DFT results

[PET-OMAD-S (machine-learned potential)] HfZr5N6 (C2/m), (100) biaxial strain, ε = +2%: V/N = 12.0 Å³ per atom
[DFT (r2SCAN)] K3CoZn2F9 (C2/m): highest spin magnetic moment among all atomic sites = 2.760 μ_B
[DFT-PBE] W4VN5 (I4/m), pressurized to 4.5 GPa (remark: doubtful): net spin moment = 0.22 μ_B/atom
[DFT-PBEsol] ZrV2N3 (I4/mmm): DOS within ~0.2 eV of E_F = 0.660 states/eV per atom
[rev-vdW-DF2] ordered GeS0.25Te0.75 (Pm), (010) biaxial strain, ε = +3%: ΔE vs. the undeformed cell = 9.692 meV per atom, average in-plane stress (σ_xx + σ_yy)/2 (tensile > 0) = 1.893 GPa
[AM05] Fe4Co3Pt (P4/mmm): net spin moment = 2.05 μ_B/atom
[DFT (r2SCAN)] NbTaAl6 (Cmmm): θ_D from elastic constants = 588.1 K
[DFT-PBE] A15-type V3Ge, +1.5% strain along the [001] axis, no transverse cell relaxation: DOS within ~0.2 eV of E_F = 1.447 states/eV per atom, ΔE vs. the undeformed cell = 1.827 meV per atom, uniaxial stress σ (positive in tension) = 3.672 GPa